Simulation summary

Formula	Symmetry	Theory	Theoretical onset energy in excess of the band gap Eg [eV]	E_onset (direct absorption, α = 10/μm) [eV]	Linear absorption coefficient (direct transitions, 589 nm) [per μm]	Ideal PCE at 0.5 μm absorber thickness (direct transitions only) [%]
Na4Au2BiP	#38	r2SCAN shifted to the HSE06 gap + spin-orbit coupling	0.15	1.03	31	13.3